Simulation summary

1. MgPdPt3 [P21/m, monoclinic]: r2SCAN meta-GGA reflectance (450 nm) 63 %, reflectance (550 nm) 65 %, reflectance (633 nm) 66 %, reflectance (650 nm) 65 %
2. Co4RhPd [F-43m, cubic]: r2SCAN meta-GGA permittivity at 633 nm (ε1) -2.0, permittivity at 633 nm (ε2) 25
3. CaIr2Ga9 [P6/mmm, hexagonal]: r2SCAN meta-GGA computed band gap 0.00 eV
4. EuRu2Ge2 [I4/mmm, tetragonal]: r2SCAN meta-GGA electrons per atom (filled shells, Eu 5d) 1.6, band centre from the Fermi level (filled shells, Eu 5d) -3.30 eV, electrons per atom (filled shells, Eu 4f) 6.8, band centre from the Fermi level (filled shells, Eu 4f) -0.38 eV, electrons per atom (filled shells, Ru 4d) 7.5, band centre from the Fermi level (filled shells, Ru 4d) -2.12 eV
5. DyRuAsO [P4/nmm]: r2SCAN meta-GGA field gradient Vzz (Ru) 4.90 ×10²¹ V/m², field gradient's asymmetry (Ru) 0.00, quadrupole coupling size (Ru) 54.5 MHz, highest NQR line (Ru) 16.3 MHz, field gradient Vzz (As) -6.52 ×10²¹ V/m², field gradient's asymmetry (As) 0.00
6. Cr6RhIr5 [Immm, orthorhombic]: r2SCAN meta-GGA mean Bader basin volume (Cr) 9.7 Å³, mean Bader basin volume (Rh) 15.9 Å³, mean Bader basin volume (Ir) 17.9 Å³
7. KCuAm2S4 [Cmcm, orthorhombic]: r2SCAN meta-GGA volume 23.9 Å³/atom
8. Hf2SiAs3 [P-4m2, tetragonal]: r2SCAN meta-GGA plasma frequency 3.87 eV, rms Fermi velocity 6.18 ×10⁵ m/s, resistivity times mean free path 22.5 ×10⁻¹⁶ Ω m², lowest plasma frequency 1.95 eV, highest plasma frequency 4.54 eV, resistivity times mean free path along best axis 16.9 ×10⁻¹⁶ Ω m²